Calculated properties

compound  case  method  remark  valence band maximum below the vacuum level [eV]
VW2S3Se3  isolated sheet  r2SCAN meta-GGA  doubtful  5.7
In4TeS3  isolated sheet, isotropic in-plane strain of +3%  GGA-PBE  doubtful  5.6